Simulation summary

zinc-blende GaSb (space group F-43m); RPBE+D3; atomic volume 29.6 A^3/atom